{"formula": "molybdenum dihydride (MoH2)", "sg": "Fm-3m, cubic", "xc": "r2SCAN meta-GGA", "superconducting gap variation over the Fermi surface (r2SCAN) [%]": 41, "superconducting coherence length in the clean limit [nm]": 34, "clean-limit London penetration depth (r2SCAN) [nm]": 38, "twice the first moment of the Eliashberg function α²F(ω) in r2SCAN [meV²]": 1483, "ω_log (r2SCAN) [meV]": 17.9}